Simulation summary

* surface reaction N2O_ads → N2_ads + O_ads on Mo(110) with 10.7 × 10¹⁴ cm⁻² of preadsorbed CO, lateral cell area: 1.12 nm²: optB88-vdW//rev-vdW-DF2 (remark: the same calculation in rev-vdW-DF2 missed its lab check on clean surfaces' barriers; the layer rearranges into a higher form than its reference, and a lower one may exist; any barrier to entering the layer is left out) E_TS relative to the gas-phase reactant -1.07 eV
* HCHO(ads) → CH2(ads) + O(ads) on Ru(0001) at a PhEt precoverage of 1.3 nm⁻², 1.59 nm² cell, PhEt: ethylbenzene: optB88-vdW//rev-vdW-DF2 (remark: the same calculation in rev-vdW-DF2 missed its lab check on clean surfaces' barriers; any barrier to entering the layer is left out) E_TS relative to the gas-phase reactant -0.50 eV
* reaction Rh(CH2CHCHCH2)(Cp)* → Rh(Cp)* + CH2CHCHCH2* on Rh(100): RPBE//rev-vdW-DF2 (remark: it probably has a faster way to split) E_TS relative to the gas-phase reactant -0.65 eV
* the reaction Ir(CH2CHCHCH2)(Cp)* → Ir(CH2CHCCH2)(Cp)* + H* on Ir(111) precovered with 5.6 NH per nm², 1.61 nm² cell: r2SCAN+rVV10//rev-vdW-DF2 (remark: the same calculation in rev-vdW-DF2 missed its lab check on clean surfaces' barriers; the layer has a lower arrangement that the search missed; counts from the reactant's rearranged layer; the top may be too high, as its layer is in a higher form than the reactant's; the search may have missed a lower arrangement of the layer; any barrier to entering the layer is left out) E_TS relative to the gas-phase reactant -0.11 eV